compound, symmetry, functional, volume [Å³ per atom]
hexagonal Cd2 Mo1 N4 W1, P6̄m2, PBEsol, 11.2